First-principles data

cubic Cu [Fm-3m], pair of substitutional Si and Cl atoms on the Cu sublattice, supercell size: 108 sites by DFT (r2SCAN) (remark: this method missed its lab check on indium's pairs in Cu and Ag) -> binding energy (of the most stable configuration found, positive if they attract) 0.078 eV